Simulation summary

[vdW-DF] MnZnCl₄ in C2/m, 2D sheet, 1L: highest spin magnetic moment among all atomic sites = 4.531 μ_B